Calculated properties

formula, case, functional, remark, transition level above valence band of monolayer WS2 (+1/0) [eV], transition level below conduction band of monolayer WS2 (+1/0) [eV], transition level above valence band of amorphous HfO2 (+1/0) [eV], transition level below conduction band of amorphous HfO2 (+1/0) [eV]
W_Hf defect near the amorphous HfO₂/1L WS₂ interface, "2.3 Å into the amorphous HfO2 from interface 1, at a site bonded to 6 O", HSE06+D3(BJ), one site in one model; one charge is only metastable; this method missed its lab check, 2.67, -0.60, 3.94, 1.61